InGaZnO4 in P2/m, Ge migration by the interstitial mechanism, with its cations ordered, path: the lowest for long-range travel along one line, charge +2 / r²SCAN (remark: a rival form or path lies close; it may have changed its form; not checked against measurements) / hopping barrier for (001) biaxial strain of +2%: 1.434 eV
monoclinic ZrO2 in P21/c, Ag migration by the interstitial mechanism, path: the lowest for long-range travel, charge +1 / r²SCAN (remark: a rival form or path lies close; it may have changed its form; not checked against measurements) / hopping barrier for (001) biaxial strain of +2%: 2.112 eV